Simulation summary

compound & system & method & remark & result \\
\hline
reaction CuCl* → Cu* + Cl* on Al-terminated θ-CuAl2(001) precovered with 21.9 Cu per nm² & slab cell with a surface area of 1.46 nm² & r2SCAN+rVV10//rev-vdW-DF2 & the same calculation in rev-vdW-DF2 missed its lab check on clean surfaces' barriers; the surface itself rearranges; the layer rearranges into a lower form than its reference; the layer has a lower arrangement that the search missed; the layer is metastable; no saddle was found on the path; a reactant or product has no intact minimum; the top lies below the separated reactants or products & maximum energy along the proposed path relative to the separately adsorbed products -0.40 eV \\
elementary step NH₃* + O* ⟶ NH₂* + OH* on O-precovered Ru(0001) at 7.9 O per nm² & slab cell with a surface area of 1.02 nm² & optB88-vdW//rev-vdW-DF2 & the same calculation in rev-vdW-DF2 missed its lab check on clean surfaces' barriers; no saddle was found on the path & maximum energy along the proposed path relative to the separately adsorbed products 0.44 eV; peak energy shift ΔE_peak vs. the clean surface (proposed path, gas-referenced energies) 0.69 eV \\
Si₂H₆* → SiH₃SiH₂* + H* on Si-terminated C54-TiSi₂(111) with preadsorbed CH₃CH(CH₃)O at 4.4 nm⁻² & slab cell with a surface area of 1.36 nm² & optB88-vdW//rev-vdW-DF2 & the same calculation in rev-vdW-DF2 missed its lab check on clean surfaces' barriers; the surface itself rearranges; the layer rearranges into a higher form than its reference, and a lower one may exist; an adsorbed state may be short-lived; the layer has a lower arrangement that the search missed; counts from the reactant's rearranged layer; the top may be too high, as its layer is in a higher form than the reactant's; the search may have missed a lower arrangement of the layer; the barrier may be far too high, as the top wasn't joined to the reactant; no saddle, as the path falls straight to the products; further bonds break past the saddle & maximum energy along the proposed path relative to the separately adsorbed products 0.84 eV \\
MoBr₄* → MoBr₃* + Br* on Mo(110) with 5.3 × 10¹⁴ Br atoms/cm² present beforehand & slab cell with a surface area of 1.12 nm² & optB88-vdW//rev-vdW-DF2 & the same calculation in rev-vdW-DF2 missed its lab check on clean surfaces' barriers; the layer rearranges into a higher form than its reference, and a lower one may exist; the barrier may be too high, as the path starts above the reactants' lowest state; no saddle, and the path may rise further & maximum energy along the proposed path relative to the separately adsorbed products 1.17 eV \\